Simulation summary

1. cubic InP (space group F-43m, #216), defect pair of Cd on the In site and N on the P site, charge -1, atom: In with 1 N at 2.21 Å and 3 P at 2.59 to 2.60 Å, 2.2 Å from the defect: r²SCAN net Bader charge on In in the ground state 0.97 e, shift in the QTAIM atomic charge of In from its value in the defect-free crystal 0.15 e
2. AlN(10-10) slab with each top Al terminated by a single OH and each top N by a single H, In atom (bonded to 3 C, and to O of the surface) of intact adsorbed InMe3, adsorption density 1.08 nm⁻²: r2SCAN on r2SCAN+rVV10 geometries (remark: the surface is metastable, as it has a lower form) net Bader charge of the indium atom in the ground state 1.28 e, q_Bader(In) with the core hole (hole charge included) 1.65 e, adsorbate's uptake of Bader electrons in response to core ionisation (overstates the charge transfer) 0.11
3. CuAu-type In0.5Ga0.5As, Os on the Ga site, In and Ga in alternate (001) planes (the real alloy is mostly random), charge +1, atom: In with 4 As at 2.62 to 2.68 Å, 4.2 Å from the defect: r²SCAN net Bader charge on In in the ground state 0.69 e, shift in the QTAIM atomic charge of In from its value in the defect-free crystal -0.02 e
4. IrO2 (space group P4_2/mnm, #136), vacancy-assisted In migration, replacing iridium, with an iridium-site vacancy as its partner: r²SCAN Bader charge of In in the lowest-energy configuration 2.05 e, magnetic moment of In in the lowest-energy state 0 μB, relaxation volume in the lowest-energy state 2.3 Å^3, shortest In–O interatomic distance in the most stable configuration 2.06 Å
5. In on Ni's site in amorphous Ni60Nb40, mean over sites: r²SCAN (remark: a learned potential made the glass) Bader charge of In -0.15 e, In Bader volume 17.5 Å^3, on-site magnetic moment of In 0 μB, separation of the indium atom from its closest neighbor 2.50 Å
6. additional indium atom in the amorphous HfO2 matrix, charge state +3, averaged over the lowest-energy site in each cell: r²SCAN (remark: a learned potential made the glass) Bader charge of In 1.96 e, net spin moment 0.0 μB